Computed values

LAK with a full core hole on r2SCAN geometries predicts that an O atom (neighbours Ga at 1.84 Å (which has 4 O), In at 2.12 Å (5 O), In at 2.13 Å (6 O)) in a-InGaZnO₄ (low density, 4.75 g/cc) (melt-quench model no. 3, without defects, 1 eV smearing, energy calibration from the experimental ZnO peak position) (remark: not checked against measurements; a learned potential made the glass) has an O K-edge absorption cross section at the 1st of 2 peaks of 0.98 Mb and an O K-edge XAS peak cross-section (peak 2 of 2) of 0.80 Mb.